First-principles data

| compound | case | method | remark | result |
|---|---|---|---|---|
| acid hydrolysis of the Si–N bond in the silicon nitride cluster model Si(NHSiH<sub>3</sub>)<sub>2</sub>(NH<sub>2</sub>)-NH<sub>2</sub> by H<sub>3</sub>O⁺ in aqueous solution | 3 further explicit waters, etchant at 1 mol/L, associative path | ωB97M-V/SMD//B3LYP-D4 | this method missed its lab check; in ωB97M-V/SMD it lies below a neighboring minimum, so is no barrier from that side | Gibbs energy of the second transition state relative to the separated reactants (H transfer, 25 °C) -2.3 kJ/mol |
| reaction of HF with SiH<sub>2</sub>(OH)–Ge(SiH<sub>3</sub>)<sub>3</sub> (model compound for SiGe) that cleaves the Si–Ge linkage in aqueous solution | 3 further explicit waters, etchant at 1 mol/L, associative path | r2SCAN-D4/SMD//B3LYP-D4 | this method missed its lab check; in ωB97M-V/SMD it lies below a neighboring minimum, so is no barrier from that side; the vibrations don't confirm a saddle | Gibbs energy of the second transition state relative to the separated reactants (Si-Ge breaks, 25 °C) 40.9 kJ/mol |
| the aqueous cleavage of the Si-O bond of Si(OH)3-OZr(OH)3 (a cluster model of a silicate of Zr) by OH⁻ | 3 further explicit waters, etchant at 1 mol/L, associative path | PBE0-D3(BJ)/SMD//B3LYP-D4 | this method missed its lab check; in ωB97M-V/SMD it lies below a neighboring minimum, so is no barrier from that side; includes the metal's uptake of water; the metal may hold too few waters; forms with a further bridge, which can be much lower, were left out | Gibbs energy of the second transition state relative to the separated reactants (H transfer, 25 °C) 10.6 kJ/mol |
| the aqueous cleavage of the Si-O bond of Si(CH2Cl)(OH)2-OSiH3 (a cluster model of a low-k film or a silane's monolayer) by HF with H3O⁺ | 3 further explicit waters, etchant at 1 mol/L, its parts already together, associative path | ωB97M-V/C-PCM//B3LYP-D4 | this method missed its lab check; in ωB97M-V/SMD it lies below a neighboring minimum, so is no barrier from that side | Gibbs energy of the second transition state relative to the separated reactants (H transfer, 25 °C) 39.1 kJ/mol |
| the aqueous cleavage of the Si-O bond of Si(OSiH3)2(OCH3)-OSiH3 (a cluster model of SiO2) by water | 3 further explicit waters, in pure water, associative path | LC-ωPBE-D3(BJ)/SMD//B3LYP-D4 | this method missed its lab check; in ωB97M-V/SMD it lies below a neighboring minimum, so is no barrier from that side | Gibbs energy of the second transition state relative to the separated reactants (H transfer, 25 °C) 80.0 kJ/mol; Gibbs energy of the third transition state relative to the separated reactants (H transfer, 25 °C) 77.1 kJ/mol; Gibbs energy of the fourth transition state relative to the separated reactants (Si-O breaks, 25 °C) 76.1 kJ/mol |
| aqueous cleavage of the Si-O bond of Si(OH)2-O in the ring Si(OH)2O(SiH2O)2 (a cluster model of strained SiO2) by water (helped by H3PO4) | 3 further explicit waters, etchant at 1 mol/L, associative path | PBE0-D3(BJ)/SMD//B3LYP-D4 | this method missed its lab check; in ωB97M-V/SMD it lies below a neighboring minimum, so is no barrier from that side | Gibbs energy of the second transition state relative to the separated reactants (H transfer, 25 °C) 56.5 kJ/mol |
| the aqueous cleavage of the Ge-Ge bond of Ge(GeH3)F2-GeH3 (a cluster model of germanium) by water | 3 further explicit waters, in pure water, direct path with no adduct | LC-ωPBE-D3(BJ)/SMD//B3LYP-D4 | this method missed its lab check; in ωB97M-V/SMD it lies below a neighboring minimum, so is no barrier from that side | Gibbs energy of the second transition state relative to the separated reactants (H transfer, 25 °C) 137.1 kJ/mol |
| aqueous-phase scission of the Si-O linkage by HF in the Si(CH<sub>3</sub>)(OH)<sub>2</sub>-OH cluster representing a low-κ SiCOH dielectric | 3 further explicit waters, etchant at 1 mol/L, associative path | DLPNO-CCSD(T)/CBS//B3LYP-D4 plus ωB97M-V/SMD solvation | this method missed its lab check; in ωB97M-V/SMD it lies below a neighboring minimum, so is no barrier from that side | Gibbs energy of the second transition state relative to the separated reactants (2 H transfers, 25 °C) 73.6 kJ/mol; Gibbs energy of the third transition state relative to the separated reactants (Si-O breaks, 25 °C) 26.5 kJ/mol |
| aqueous cleavage of the Ge-O bond of GeH3-OH by H2O2 (keeping its O-O bond) | 3 further explicit waters, etchant at 1 mol/L, associative path | DLPNO-CCSD(T)/CBS//B3LYP-D4 plus ωB97M-V/SMD solvation | this method missed its lab check; no saddle was found, so a constrained structure stands in for it | Gibbs energy of the second transition state relative to the separated reactants (Ge-O breaks, 25 °C) 33.3 kJ/mol |
| aqueous-phase rupture of the In–O linkage in In(OH)<sub>2</sub>(H<sub>2</sub>O)-OIn(OH)<sub>2</sub>(H<sub>2</sub>O), a cluster mimicking In<sub>2</sub>O<sub>3</sub>, by HF<sub>2</sub>⁻ in the presence of NH<sub>4</sub>⁺ | 3 further explicit waters, etchant at 1 mol/L, its parts already together, a path on which the metal first binds the new group | LC-ωPBE-D3(BJ)/SMD//B3LYP-D4 | this method missed its lab check; no saddle was found, so a constrained structure stands in for it; in ωB97M-V/SMD it lies below a neighboring minimum, so is no barrier from that side; includes the metal's uptake of water; the metal may hold too few waters; forms with a further bridge, which can be much lower, were left out | Gibbs energy of the second transition state relative to the separated reactants (In-O breaks, 25 °C) -35.2 kJ/mol |
| aqueous-phase rupture of the Si–Ge linkage in SiH<sub>2</sub>(GeH<sub>3</sub>)-GeH<sub>3</sub>, a cluster mimicking SiGe, by OH⁻ in the presence of N(CH<sub>3</sub>)<sub>4</sub>⁺ | 3 further explicit waters, etchant at 1 mol/L, its parts already together, associative path | ωB97M-V/C-PCM//B3LYP-D4 | this method missed its lab check; no saddle was found, so a constrained structure stands in for it | Gibbs energy of the second transition state relative to the separated reactants (Si-Ge breaks, 25 °C) 17.3 kJ/mol |
| the aqueous cleavage of the Si-F bond of Si(OSiH3)2(OH)-F (a cluster model of fluorinated SiO2) by water (helped by HF) | 3 further explicit waters, etchant at 1 mol/L, associative path | r2SCAN-D4/SMD//B3LYP-D4 | this method missed its lab check; in ωB97M-V/SMD it lies below a neighboring minimum, so is no barrier from that side | Gibbs energy of the second transition state relative to the separated reactants (H transfer, 25 °C) 47.5 kJ/mol |
| Si-O cleavage by aqueous HF/H<sub>3</sub>PO<sub>4</sub> in a Si(OSiH<sub>3</sub>)<sub>2</sub>F-OSiH<sub>3</sub> cluster representing SiO<sub>2</sub> | 3 further explicit waters, etchant at 1 mol/L, its parts already together, associative path | ωB97M-V/C-PCM//B3LYP-D4 | this method missed its lab check; in ωB97M-V/SMD it lies below a neighboring minimum, so is no barrier from that side | Gibbs energy of the second transition state relative to the separated reactants (H transfer, 25 °C) 58.9 kJ/mol |
| the aqueous cleavage of the Si-O bond of Si(OSiH3)2(CH3)-OSiH3 (a cluster model of a low-k organosilicate) by water (helped by NH4⁺) | 3 further explicit waters, etchant at 1 mol/L, associative path | PBE0-D3(BJ)/SMD//B3LYP-D4 | this method missed its lab check; in ωB97M-V/SMD it lies below a neighboring minimum, so is no barrier from that side | Gibbs energy of the second transition state relative to the separated reactants (Si-O breaks and H transfer, 25 °C) 101.3 kJ/mol |
| reaction of the HF<sub>2</sub>⁻ anion with Si(SiH<sub>3</sub>)<sub>2</sub>(OH)–GeH<sub>3</sub> (model compound for SiGe) that cleaves the Si–Ge linkage in water | 3 further explicit waters, etchant at 1 mol/L, associative path | ωB97M-V/SMD//B3LYP-D4 | this method missed its lab check; no saddle was found, so a constrained structure stands in for it | Gibbs energy of the second transition state relative to the separated reactants (Si-Ge breaks, 25 °C) 57.3 kJ/mol |
| the aqueous cleavage of the Si-N bond of Si(NHSiH3)3-NH2 (a cluster model of silicon nitride) by water (helped by HF) | 3 further explicit waters, etchant at 1 mol/L, associative path | LC-ωPBE-D3(BJ)/SMD//B3LYP-D4 | this method missed its lab check; in ωB97M-V/SMD it lies below a neighboring minimum, so is no barrier from that side | Gibbs energy of the second transition state relative to the separated reactants (Si-N breaks, 25 °C) 14.2 kJ/mol |
| aqueous reaction Si(OH)<sub>3</sub>-NHSiF<sub>3</sub> + HF + H<sub>3</sub>O⁺ (Si–N cleavage, silicon nitride cluster model) | 3 further explicit waters, etchant at 1 mol/L, its parts already together, associative path | r2SCAN-D4/SMD//B3LYP-D4 | this method missed its lab check; in ωB97M-V/SMD it lies below a neighboring minimum, so is no barrier from that side | Gibbs energy of the second transition state relative to the separated reactants (H transfer, 25 °C) 24.6 kJ/mol |
| scission of the Si-N bond of Si(NH<sub>2</sub>)<sub>2</sub>F-NHSiH<sub>3</sub> (a Si3N4 model cluster) by HF<sub>2</sub>⁻ in aqueous solution | 1 further explicit water, etchant at 1 mol/L, associative path | ωB97M-V/C-PCM//B3LYP-D4 | this method missed its lab check; in ωB97M-V/SMD it lies below a neighboring minimum, so is no barrier from that side; with so few waters the separated reactants lie too high, so the etchant seems too reactive | Gibbs energy of the second transition state relative to the separated reactants (2 H transfers, 25 °C) 14.7 kJ/mol; Gibbs energy of the fourth transition state relative to the separated reactants (H transfer, 25 °C) 27.4 kJ/mol; Gibbs energy of the sixth transition state relative to the separated reactants (Si-N breaks, 25 °C) 24.4 kJ/mol |
| oxidation of the silicon model compound SiH(SiH<sub>3</sub>)<sub>2</sub>–H at the Si–H bond with HO<sub>2</sub>⁻ in water | 3 further explicit waters, etchant at 1 mol/L, multistep oxidation | ωB97M-V/SMD//B3LYP-D4 | this method missed its lab check; probably too high, as this functional overestimates saddles with a long O-O bond | Gibbs energy of the second transition state relative to the separated reactants (H-O forms, Si-H breaks, O-O breaks and H transfer, 25 °C) 85.5 kJ/mol |
| aqueous Si-N scission with the HF/H<sub>3</sub>O⁺ pair as the etchant (Si(CH<sub>3</sub>)(OH)<sub>2</sub>-NHSiH<sub>3</sub> cluster for SiCN) | 3 further explicit waters, etchant at 1 mol/L, its parts already together, associative path | ωB97M-V/C-PCM//B3LYP-D4 | this method missed its lab check; in ωB97M-V/SMD it lies below a neighboring minimum, so is no barrier from that side | Gibbs energy of the second transition state relative to the separated reactants (H transfer, 25 °C) -13.8 kJ/mol; Gibbs energy of the third transition state relative to the separated reactants (Si-N breaks and H transfer, 25 °C) -16.6 kJ/mol |
| aqueous-phase rupture of the Si–O linkage in Si(OH)<sub>3</sub>-OSiH<sub>3</sub>, a cluster mimicking SiO<sub>2</sub>, by HF<sub>2</sub>⁻ in the presence of NH<sub>4</sub>⁺ | 3 further explicit waters, etchant at 1 mol/L, its parts already together, associative path | ωB97M-V/SMD//B3LYP-D4 | this method missed its lab check; in ωB97M-V/SMD it lies below a neighboring minimum, so is no barrier from that side | Gibbs energy of the second transition state relative to the separated reactants (H transfer, 25 °C) 32.2 kJ/mol |
| Ge-O bond cleavage in Ge(OH)<sub>3</sub>-OH by HF in aqueous solution | 3 further explicit waters, etchant at 1 mol/L, associative path | r2SCAN-D4/SMD//B3LYP-D4 | this method missed its lab check; in ωB97M-V/SMD it lies below a neighboring minimum, so is no barrier from that side | Gibbs energy of the second transition state relative to the separated reactants (H transfer, 25 °C) -0.6 kJ/mol |
| aqueous-phase scission of the Si-O linkage by HF in the Si(CH<sub>3</sub>)<sub>2</sub>(OH)-OH cluster representing a low-κ SiCOH dielectric | 3 further explicit waters, etchant at 1 mol/L, associative path | LC-ωPBE-D3(BJ)/SMD//B3LYP-D4 | this method missed its lab check; in ωB97M-V/SMD it lies below a neighboring minimum, so is no barrier from that side | Gibbs energy of the second transition state relative to the separated reactants (Si-O breaks and 2 H transfers, 25 °C) 79.7 kJ/mol |
| the aqueous cleavage of the Si-N bond of Si(NH2)3-NH2 (a cluster model of silicon nitride) by water (helped by H2SO4) | 3 further explicit waters, etchant at 1 mol/L, its parts already together, associative path | PBE0-D3(BJ)/SMD//B3LYP-D4 | this method missed its lab check; in ωB97M-V/SMD it lies below a neighboring minimum, so is no barrier from that side | Gibbs energy of the second transition state relative to the separated reactants (H transfer, 25 °C) -77.7 kJ/mol |
| acid hydrolysis of the Si–N bond in the silicon nitride cluster model Si(NH<sub>2</sub>)<sub>2</sub>F-NH<sub>2</sub> by H<sub>3</sub>O⁺ in aqueous solution | 3 further explicit waters, etchant at 1 mol/L, associative path | PBE0-D3(BJ)/SMD//B3LYP-D4 | this method missed its lab check; in ωB97M-V/SMD it lies below a neighboring minimum, so is no barrier from that side | Gibbs energy of the second transition state relative to the separated reactants (H transfer, 25 °C) -21.3 kJ/mol; Gibbs energy of the third transition state relative to the separated reactants (2 H transfers, 25 °C) -30.3 kJ/mol |
| cleavage of the Si–N bond in the silicon nitride model cluster Si(NHSiH<sub>3</sub>)<sub>2</sub>F-NHSiH<sub>3</sub> by aqueous OH⁻ in the presence of N(CH<sub>3</sub>)<sub>4</sub>⁺ | 3 further explicit waters, etchant at 1 mol/L, its parts already together, associative path | ωB97M-V/SMD//B3LYP-D4 | this method missed its lab check; in ωB97M-V/SMD it lies below a neighboring minimum, so is no barrier from that side | Gibbs energy of the second transition state relative to the separated reactants (H transfer, 25 °C) 9.2 kJ/mol |
| aqueous cleavage of the B-N bond of B(OH)2-NHB(NH2)2 (a cluster model of boron nitride) by water (helped by H3PO4) | 3 further explicit waters, etchant at 1 mol/L, associative path | LC-ωPBE-D3(BJ)/SMD//B3LYP-D4 | this method missed its lab check; in ωB97M-V/SMD it lies below a neighboring minimum, so is no barrier from that side | Gibbs energy of the second transition state relative to the separated reactants (H transfer, 25 °C) 11.3 kJ/mol |
| the aqueous cleavage of the Si-N bond of Si(NH2)3-N(CH3)SiH3 (a cluster model of SiCN) by HF2⁻ | 3 further explicit waters, etchant at 1 mol/L, associative path | ωB97M-V/SMD//B3LYP-D4 | this method missed its lab check; in ωB97M-V/SMD it lies below a neighboring minimum, so is no barrier from that side | Gibbs energy of the second transition state relative to the separated reactants (H transfer, 25 °C) 39.8 kJ/mol; Gibbs energy of the third transition state relative to the separated reactants (H transfer, 25 °C) 42.2 kJ/mol |
| the aqueous cleavage of the Sb-O bond of Sb(OH)2-OSb(OH)2 (a cluster model of the native oxide of a III-V compound of Sb) by water | 3 further explicit waters, in pure water, associative path | LC-ωPBE-D3(BJ)/SMD//B3LYP-D4 | this method missed its lab check; in ωB97M-V/SMD it lies below a neighboring minimum, so is no barrier from that side | Gibbs energy of the second transition state relative to the separated reactants (H transfer, 25 °C) 63.2 kJ/mol |
| aqueous Ge–Ge hydrolysis of the germanium model cluster GeF<sub>3</sub>–GeH<sub>3</sub> | 3 further explicit waters, in pure water, associative path | PBE0-D3(BJ)/SMD//B3LYP-D4 | this method missed its lab check; in ωB97M-V/SMD it lies below a neighboring minimum, so is no barrier from that side | Gibbs energy of the second transition state relative to the separated reactants (Ge-O forms, 25 °C) 33.0 kJ/mol |
| the aqueous cleavage of the Ge-O bond of Ge(OH)3-OSiH3 (a cluster model of SiGe's oxide) by HF with H3O⁺ | 3 further explicit waters, etchant at 1 mol/L, its parts already together, associative path | ωB97M-V/SMD//B3LYP-D4 | this method missed its lab check; in ωB97M-V/SMD it lies below a neighboring minimum, so is no barrier from that side | Gibbs energy of the second transition state relative to the separated reactants (H transfer, 25 °C) 21.3 kJ/mol |
| Si–Ge bond cleavage in SiH(SiH<sub>3</sub>)<sub>2</sub>-GeH<sub>3</sub> (a cluster model of SiGe) by F⁻ in aqueous solution | 3 further explicit waters, etchant at 1 mol/L, associative path | ωB97M-V/SMD//B3LYP-D4 | this method missed its lab check; no saddle was found, so a constrained structure stands in for it | Gibbs energy of the second transition state relative to the separated reactants (Si-Ge breaks, 25 °C) 91.5 kJ/mol |